gas-phase reaction Hf(NMe2)4 + H2O → Hf(NMe2)3(OH) + HNMe2
functional: transition-state theory on r2SCAN-D4//PBE0-D3(BJ)
remark: not checked against measurements; the reactants first form a complex; the barrier from the reactants' complex may be much higher
common logarithm of the pseudo-unimolecular rate constant in s⁻¹ at 200 °C with the co-reactant at 100 Pa: 5.1
common logarithm of the pseudo-unimolecular rate constant in s⁻¹ at 300 °C with the co-reactant at 100 Pa: 4.6
common logarithm of the pseudo-unimolecular rate constant in s⁻¹ at 400 °C with the co-reactant at 100 Pa: 4.2

SiMe2Cl2 adsorbed on Si0.5Ge0.5(100)-(2×1), with one H on each dimer atom, adsorbed without dissociation, 0.82/nm²
functional: RPBE-D3//r2SCAN+rVV10
remark: not checked against measurements; one random arrangement of the alloy
Ead (negative values indicate attraction to the surface): -0.32 eV

amorphous SiO2 with 4.1 OH per nm², dichlorobis(cyclopentadienyl)hafnium adsorbed, 1.45 nm² cell, gas at 10 Pa
functional: transition-state theory on r2SCAN+rVV10
remark: not checked against measurements; one patch of a glass that a learned potential made; the reference surface relaxed to a lower form; the slab has a lower form
log10 θ_mol,eq (fractional, non-reactive) at 250 °C: -2.7

loss of CO from AgCl(CO) to give AgCl in the gas phase
functional: B2GP-PLYP-D3(BJ)//ωB97X-D3(BJ)
remark: not checked against measurements
bond dissociation energy at 0 K: 1.17 eV

uncovered (0001) face of ruthenium, surface Ru atom (bonded to 9 Ru, and to N of the adsorbate; level with the adsorbate-free surface's top heavy atom) beside intact adsorbed imidazole, adsorption density 0.99 nm⁻²
functional: PBEsol ΔSCF on r2SCAN+rVV10 geometries
remark: its lab check passed, but had no case like this
Ru 3d5/2 binding energy (referenced to the Fermi level, calibrated to one measured line): 279.87 eV
Ru 3d5/2 binding energy shift relative to the substrate peak: -0.13 eV

zinc blende InP, S replacing P, +1 charge state, 1 × 10²⁰ defects per cm³, excluding phonon scattering by free carriers
functional: r2SCAN + T-matrix and Boltzmann transport
remark: this method missed its lab check on dopants that give free carriers; the defect's scattering is probably a little low
lattice thermal conductivity at 300 K with defect scattering from force-constant changes only: 45.7 W/mK

amorphous InGaZnO_x (In/Ga/Zn molar ratio 1/3/2), O atom (neighbours Ga at 1.90 Å (which has 4 O), Ga at 2.04 Å (5 O), Zn at 2.05 Å (4 O); 2.38 Å from the defect) at an O vacancy (charge +2; the missing O was bonded to 2 In, 1 Ga and 1 Zn; nearest metals In at 2.1 Å, Ga at 2.2 Å, Zn at 2.5 Å, Zn at 3.6 Å and In at 3.6 Å), 1 eV line broadening, absolute energy scale set by the measured peak of ZnO
functional: LAK with a full core hole on r2SCAN geometries
remark: not checked against measurements; a learned potential made the glass
cross section at the 1st of 3 maxima in the O K-edge NEXAFS spectrum: 0.95 Mb
σ_peak (O K-edge, 2nd of 3 peaks): 0.95 Mb
photoabsorption cross-section σ at the 3rd of 3 O K-edge peaks: 0.33 Mb

gas-phase reaction of Ru(CO)₃ with H₂O giving the oxidative-addition product RuH(OH)(CO)₃
functional: CCSD(T)//ωB97X-D3(BJ)
remark: the same calculation in ωB97M-V missed its lab check on transition metals' reaction enthalpies
enthalpy change of the reaction at 298 K: -116.0 kJ mol⁻¹

4H-CSi, C vacancy complexed with As replacing Si, hk configuration, Si(h) and C(k) sites, total magnetic moment 1 μ_B for q = 0 and 0 μ_B for q = -1
functional: DD-r2SCAN
remark: such values missed their lab check
relaxation energy in charge state 0, from the equilibrium geometry of charge state -1: 0.58 eV
electron–phonon coupling strength (Huang–Rhys factor) in charge state 0, from the geometry of charge state -1: 18
energy of the effective phonon mode at charge 0, 1D configuration coordinate for the 0/-1 transition: 29 meV
relaxation energy in charge state -1, from the equilibrium geometry of charge state 0: 0.56 eV
electron–phonon coupling strength (Huang–Rhys factor) in charge state -1, from the geometry of charge state 0: 14
energy of the effective phonon mode at charge -1, 1D configuration coordinate for the 0/-1 transition: 37 meV

protolytic elimination of HCl from ScCl₃ + CH₃OH to form Sc(CH₃O)Cl₂ in the gas phase
functional: collision-limit rate theory on r2SCAN-D4//ωB97X-D3(BJ)
remark: the same calculation in ωB97M-V missed its lab check on rates; no saddle was found, and the real rate may be far lower; the pair may be trapped as a complex
log10 of the upper-bound bimolecular rate constant in cm³/(molecule·s) at 100 °C (high-pressure limit): -10.5
log10 of the upper-bound bimolecular rate constant in cm³/(molecule·s) at 200 °C (high-pressure limit): -10.2
log10 of the upper-bound bimolecular rate constant in cm³/(molecule·s) at 300 °C (high-pressure limit): -10.0
log10 of the upper-bound bimolecular rate constant in cm³/(molecule·s) at 400 °C (high-pressure limit): -9.9

third transition state in the aqueous cleavage of the Si-N bond of Si(NH2)3-NHSiH3 (a cluster model of silicon nitride) by water (helped by ethylenediamine), 3 further explicit waters, etchant at 1 mol/L, associative path; at this point: H transfer
functional: B3LYP-D4/C-PCM
silicon–nitrogen separation along the bond to the leaving group: 1.783 angstrom
magnitude of the imaginary wavenumber: 979 1/cm

amorphous In-Ga-Zn oxide (In:Ga:Zn = 5:1:6), Zn atom (bonded to 4 O at 1.96 to 2.05 Å), defect-free, quenched sample 3
functional: HSE06 on r2SCAN geometries
remark: such values missed their lab check; a learned potential made the glass
⁶⁷Zn quadrupolar coupling constant C_Q: 13.2 MHz

Hf₀.₅Zr₀.₅O₂ (polar orthorhombic Pca2₁) doped with Ga on 6.25% of the cation sublattice and charge-balanced by vacancies on 1.56% of O sites, (001) epitaxial film, biaxial strain of -3%, alloy modelled by one Hf₁₅Zr₁₅Ga₂O₆₃ SQS, spatially uniform switching where the spacer layers turn polar and the polar layers turn into spacers
functional: HSE06 on r2SCAN+rVV10 geometries
remark: not checked against measurements
ferroelectric switching barrier: 52.0 meV per formula unit

SnO₂:Cl (P42/mnm, 3.12% of the O sublattice, [Cl] = 1.7×10²¹ cm⁻³), periodically repeated neutral impurities of C2v symmetry, r2SCAN lattice of the pure host, spin-orbit coupling not included
functional: LAK on r2SCAN geometries
remark: the same calculation in HSE06 missed its lab check; another form is close in energy, and other methods may prefer it
theoretical energy gap change of the dopant-free host with an equal number of excess electrons in a homogeneous neutralizing background: -0.004 eV
absorption-edge blueshift for the pristine host with as many added electrons and a uniform compensating background: 1.777 eV
m*_opt (undoped host + jellium, same electron concentration): 0.453 mₑ
unscreened Drude plasma energy with the dopants replaced by jellium at the same free-electron density: 2.29 eV

borosilicate glass with 4 B per 15 Si and one extra Co atom, defect charge +2, energetically preferred site of each cell, arithmetic mean over cells
functional: DFT-r2SCAN
remark: this method missed its lab check; the glass is a bond-switching model
nearest-neighbour distance from Co: 2.04 angstrom

tetragonal BaTiO3 in P4mm, W on Ti's site
functional: r2SCAN with HSE06 band edges + a polaron self-interaction correction
remark: the perfect host is probably unstable at 0 K; spin-orbit coupling matters here, and is left out; less sure for a partly filled d or f shell; the host's gap is unsure
(2+/+) defect level above the top of the valence band: 3.07 eV
(2+/+) defect level below the bottom of the conduction band: 0.24 eV